DFT results

According to r²SCAN with semicore states, a Ga atom (bonded to 5 O at 1.89 to 1.98 Å) in amorphous In-Ga-Zn-O (In:Ga:Zn = 2:3:1) (undefected host, quenched structure no. 8) (remark: such values missed their lab check; a learned potential made the glass) has a nuclear quadrupole coupling constant C_Q of ⁷¹Ga of 23.4 MHz.
At the LAK on r²SCAN geometries level, a Ga atom (bonded to 5 O; to 4 O without the defect; 2.80 Å from the defect) at interstitial H (charge -1; as a hydroxyl; nearest metals Ga at 2.3 Å, Ga at 2.5 Å, Ga at 2.7 Å, Ga at 2.8 Å and Ga at 3.0 Å) in non-crystalline Ga<sub>2</sub>O<sub>3</sub> (remark: such values missed their lab check; a learned potential made the glass; metals trap two of the electrons; includes a lasting rearrangement of the glass) shows a nuclear quadrupole coupling constant C_Q of ⁷¹Ga of -21.8 MHz.
At the LAK on r²SCAN geometries level, a Ga atom (bonded to 4 O at 1.83 to 1.89 Å) in amorphous In-Ga-Zn-O (In:Ga:Zn = 3:2:1) (undefected host, quenched structure no. 6) (remark: such values missed their lab check; a learned potential made the glass) shows a nuclear quadrupole coupling constant C_Q of ⁷¹Ga of -17.9 MHz.
According to DFT-r2SCAN, a Ga atom (bonded to 4 O; 3.66 Å from the defect) at an O vacancy holding one H (charge -1; as H on metal; the missing O was bonded to 1 In and 2 Ga; nearest metals Ga at 1.7 Å, Ga at 1.9 Å, In at 2.2 Å, In at 3.2 Å and Ga at 3.5 Å) in amorphous indium-gallium oxide (1:2 In:Ga) (remark: such values missed their lab check; a learned potential made the glass; the structure isn't a minimum in HSE06; metals trap two of the electrons, and in HSE06 such forms are almost never as stable as charge +1) has a nuclear quadrupole coupling constant C_Q of ⁷¹Ga of -9.8 MHz and an electric field gradient asymmetry parameter of 0.63.
According to DFT-r2SCAN, a Ga atom (neighbours O at 1.84, 1.88, 1.94 and 1.94 Å; nearest metal Ga at 3.17 Å; 1.95 Å from the defect) at an O vacancy (charge +2; the missing O was bonded to 2 Ga and 2 Zn; nearest metals Ga at 2.0 Å, Zn at 2.4 Å, Ga at 2.8 Å, Zn at 2.9 Å and Zn at 3.3 Å) in amorphous In-Ga-Zn-O (In:Ga:Zn = 1:4:1) (remark: such values missed their lab check; a learned potential made the glass) has a nuclear quadrupole coupling constant C_Q of ⁷¹Ga of 41.9 MHz and an electric field gradient asymmetry parameter of 0.17.
According to LAK on r²SCAN geometries, a Ga atom (bonded to 4 O; 3.13 Å from the defect) at an O vacancy (charge +2; the missing O was bonded to 1 Ga and 2 Zn; nearest metals Zn at 2.2 Å, Zn at 2.3 Å, Ga at 2.7 Å, Ga at 3.1 Å and Zn at 3.3 Å) in amorphous gallium-zinc oxide (1:5 Ga:Zn) (remark: such values missed their lab check; a learned potential made the glass; includes a lasting rearrangement of the glass) has a nuclear quadrupole coupling constant C_Q of ⁷¹Ga of -10.2 MHz.
According to DFT-r2SCAN, a Ga atom (bonded to 4 O; 3.59 Å from the defect) at an O vacancy holding one H (charge +1; as H on metal; the missing O was bonded to 3 In and 1 Ga; nearest metals Ga at 1.8 Å, In at 2.2 Å, In at 2.3 Å, In at 2.8 Å and Ga at 3.4 Å) in amorphous indium-gallium oxide (3:1 In:Ga) (remark: such values missed their lab check; a learned potential made the glass) has a nuclear quadrupole coupling constant C_Q of ⁷¹Ga of -8.9 MHz and an electric field gradient asymmetry parameter of 0.86.
According to LAK on r²SCAN geometries, a Ga atom (bonded to 4 O; 3.96 Å from the defect) at an O vacancy with one H 2.2 Å away (charge -1; as H on metal; the missing O was bonded to 2 Ga and 1 Zn; the metals nearest to the vacant site are Ga at 1.4 Å, Ga at 1.6 Å, Zn at 2.4 Å, Ga at 2.7 Å and Zn at 3.1 Å) in amorphous gallium-zinc oxide (5:1 Ga:Zn) (remark: such values missed their lab check; a learned potential made the glass; metals trap two of the electrons) has a nuclear quadrupole coupling constant C_Q of ⁷¹Ga of -24.5 MHz.
At the LAK on r²SCAN geometries level, a Ga atom (bonded to 4 O; 3.23 Å from the defect) at an O vacancy (charge 0; the missing O was bonded to 2 Ga and 1 Zn; nearest metals Zn at 1.6 Å, Ga at 1.7 Å, Ga at 2.4 Å, Ga at 3.1 Å and Ga at 3.2 Å) in amorphous Ga-Zn oxide (Ga:Zn = 2:1) (remark: such values missed their lab check; a learned potential made the glass) shows a nuclear quadrupole coupling constant C_Q of ⁷¹Ga of 14.2 MHz.
At the LAK on r²SCAN geometries level, a Ga atom (bonded to 6 O; 2.79 Å from the defect) at interstitial H (charge +1; as a hydroxyl; nearest metals In at 2.5 Å, In at 2.6 Å, In at 2.8 Å, Ga at 2.8 Å and In at 3.1 Å) in amorphous In-Ga oxide (In:Ga = 2:1) (remark: such values missed their lab check; a learned potential made the glass) shows a nuclear quadrupole coupling constant C_Q of ⁷¹Ga of 8.5 MHz.
At the LAK on r²SCAN geometries level, a Ga atom (bonded to 4 O at 1.83 to 1.92 Å) in amorphous indium-gallium oxide (1:5 In:Ga) (undefected host, quenched structure no. 7) (remark: such values missed their lab check; a learned potential made the glass) shows a nuclear quadrupole coupling constant C_Q of ⁷¹Ga of 20.0 MHz.
At the DFT-r2SCAN level, a Ga atom (bonded to 4 O; 3.06 Å from the defect) at interstitial H (charge +1; as a hydroxyl; nearest metals Zn at 2.4 Å, Zn at 2.4 Å, Zn at 2.5 Å, In at 2.7 Å and Zn at 2.8 Å) in amorphous In-Ga-Zn oxide (In:Ga:Zn = 1:1:2) (remark: such values missed their lab check; a learned potential made the glass; includes a lasting rearrangement of the glass) shows a nuclear quadrupole coupling constant C_Q of ⁷¹Ga of 14.6 MHz and an electric field gradient asymmetry parameter of 0.64.
According to HSE06 on r²SCAN geometries, a Ga atom (neighbours O at 1.81, 1.83, 1.85 and 1.87 Å; nearest metal Ga at 2.95 Å; 2.35 Å from the defect) at interstitial H (charge +1; as a hydroxyl; nearest metals Ga at 2.3 Å, Ga at 2.4 Å, Ga at 2.7 Å, Ga at 2.8 Å and In at 2.9 Å) in amorphous indium-gallium oxide (1:1 In:Ga) (remark: such values missed their lab check; a learned potential made the glass) has a nuclear quadrupole coupling constant C_Q of ⁷¹Ga of -17.0 MHz and an electric field gradient asymmetry parameter of 0.52.
At the DFT-r2SCAN level, a Ga atom (bonded to 5 O; 3.92 Å from the defect) at interstitial H (charge -1; as H on metal; nearest metals In at 1.8 Å, In at 2.0 Å, Ga at 3.2 Å, Zn at 3.3 Å and Ga at 3.5 Å) in amorphous In-Ga-Zn-O (In:Ga:Zn = 3:1:1) (remark: such values missed their lab check; a learned potential made the glass; usually not the lowest form at this charge) shows a nuclear quadrupole coupling constant C_Q of ⁷¹Ga of -20.8 MHz and an electric field gradient asymmetry parameter of 0.58.
According to HSE06 on r²SCAN geometries, a Ga atom (neighbours O at 1.82, 1.83, 1.84 and 1.98 Å; nearest metal Ga at 3.11 Å; 2.52 Å from the defect) at interstitial H (charge +1; as a hydroxyl; nearest metals Zn at 2.4 Å, Ga at 2.5 Å, In at 2.6 Å, In at 2.8 Å and In at 2.9 Å) in amorphous In-Ga-Zn-O (In:Ga:Zn = 4:1:1) (remark: such values missed their lab check; a learned potential made the glass) has a nuclear quadrupole coupling constant C_Q of ⁷¹Ga of 28.5 MHz and an electric field gradient asymmetry parameter of 0.34.
According to DFT-r2SCAN, a Ga atom (bonded to 4 O; 3.66 Å from the defect) at an O vacancy (charge 0; the missing O was bonded to 2 Ga and 1 Zn; nearest metals Ga at 1.6 Å, Ga at 1.9 Å, Zn at 2.6 Å, Ga at 3.0 Å and Ga at 3.1 Å) in amorphous In-Ga-Zn-O (In:Ga:Zn = 1:2:1) (remark: such values missed their lab check; a learned potential made the glass) has a nuclear quadrupole coupling constant C_Q of ⁷¹Ga of -19.2 MHz and an electric field gradient asymmetry parameter of 0.88.